DFT results

* trigonal GaY2N3 in P3m1, neutral Y vacancy defect (site 2 of 2), 24-site supercell: HSE06@PBE theoretical gap between the highest occupied and lowest unoccupied levels 0.782 eV, cell spin magnetic moment 3 Bohr magnetons, maximum local spin moment 0.245 Bohr magnetons
* monoclinic ordered GeS0.25Se0.25Te0.5 in Pm, neutral Ge vacancy defect (next to 1 Se and 2 Te), 32-site supercell: r2SCAN+rVV10 theoretical gap between the highest occupied and lowest unoccupied levels 0.000 eV
* rhombohedral ordered Ga0.5Al0.5As in R3m, Sn atom occupying a Ga lattice site (site 2 of 2), 25% Sn doping: LDA theoretical gap between the highest occupied and lowest unoccupied levels 0.000 eV
* trigonal Hf2ZrSe6 in P-3m1, I atom occupying a Se lattice site (site 1 of 3), site fraction 1/24: PBE+D3(BJ) theoretical gap between the highest occupied and lowest unoccupied levels 0.000 eV
* monoclinic ordered GaP0.6As0.2Sb0.2 in Cm, neutral Ga vacancy defect (site 5 of 5), 30-site supercell: r2SCAN theoretical gap between the highest occupied and lowest unoccupied levels 0.000 eV
* orthorhombic In3NPAs in Imm2, neutral In vacancy defect (next to 2 N and 2 P), 30-site supercell: PBEsol theoretical gap between the highest occupied and lowest unoccupied levels 0.000 eV
* trigonal ordered W0.25Mo0.75S0.75Se1.25 in P3m1, neutral S vacancy defect (site 1 of 3), 36-site supercell: LDA theoretical gap between the highest occupied and lowest unoccupied levels 0.085 eV
* rhombohedral ordered Sn0.75Ge0.25Te in R3m, neutral Ge vacancy defect, 32-site supercell: PBEsol theoretical gap between the highest occupied and lowest unoccupied levels 0.000 eV
* rhombohedral PbCdTe2 in R-3m, neutral native Pb interstitial, 28-site supercell: PBE theoretical gap between the highest occupied and lowest unoccupied levels 0.000 eV
* BC2N in Pmm2, neutral N-on-B antisite, 32-atom cell: revTPSS theoretical gap between the highest occupied and lowest unoccupied levels 0.019 eV
* trigonal Cd6S3SeTe2 in P3m1: revPBE+D3(BJ) theoretical gap between the highest occupied and lowest unoccupied levels 0.052 eV
* 8H-SiC in P63mc, P substituting for Si (site 3 of 4), 4.17% P: PBE theoretical gap between the highest occupied and lowest unoccupied levels 0.000 eV
* monoclinic ordered Ge0.7Si0.3 in Cm, Ga atom occupying a Si lattice site (site 2 of 3), site fraction 1/9: LDA theoretical gap between the highest occupied and lowest unoccupied levels 0.000 eV
* tetragonal ordered AlSb0.25As0.75 in P-42m, Si atom occupying an Al lattice site, doped with 12.5% silicon and biaxially strained by +1.5% in the (001) plane: LDA theoretical gap between the highest occupied and lowest unoccupied levels 0.000 eV
* rhombohedral Sb2Te3, Bi atom occupying a Te lattice site (3-fold site), doped with 8.33% bismuth and biaxially strained by +3% in the (0001) plane: PBE+D3(BJ) theoretical gap between the highest occupied and lowest unoccupied levels 0.000 eV
* rhombohedral NaSbSSe in R3m, neutral H in an interstitial position, 28-site supercell: HSE06 (remark: doubtful: the step to a band edge, which was taken from another method's bands, may not hold here) theoretical gap between the highest occupied and lowest unoccupied levels 0.000 eV
* monoclinic Ga6N5P in Cm, C atom occupying a N lattice site (site 2 of 5), 20% C doping: r2SCAN theoretical gap between the highest occupied and lowest unoccupied levels 0.000 eV
* InGaAl2N4 in Pm, Mg substituting for Ga, 1 in 4: PBE0 theoretical gap between the highest occupied and lowest unoccupied levels 0.000 eV
* monoclinic ordered Sn0.5Ge1.5SiN4 in Pm, neutral N vacancy defect (site 4 of 8), 28-site supercell: r2SCAN+D3(BJ)-ATM theoretical gap between the highest occupied and lowest unoccupied levels 0.000 eV
* rhombohedral ordered CdSe0.5Te0.5 in R3m, Au atom occupying a Cd lattice site (next to 3 Se and 1 Te), site fraction 1/14: PBEsol theoretical gap between the highest occupied and lowest unoccupied levels 0.000 eV
* monoclinic ordered InAs0.8Sb0.2 in Cm, neutral O in an interstitial position, 30-site supercell: HSE06+D3(BJ) (remark: doubtful: the step to a band edge, which was taken from another method's bands, may not hold here) theoretical gap between the highest occupied and lowest unoccupied levels 0.000 eV
* orthorhombic ordered Sn0.5Ge0.5O2 in Cmmm, neutral Ge vacancy defect, 24-site supercell: HSE06 theoretical gap between the highest occupied and lowest unoccupied levels 0.000 eV, maximum local spin moment 0.585 Bohr magnetons
* monoclinic Ga6AlAs7 in Cm, neutral As vacancy defect (site 6 of 7), 42-site supercell: PBEsol theoretical gap between the highest occupied and lowest unoccupied levels 0.000 eV
* tetragonal ordered In0.5Ga0.5Te in I4/mcm, Zn atom occupying a Ga lattice site, site fraction 1/8: PBEsol theoretical gap between the highest occupied and lowest unoccupied levels 0.000 eV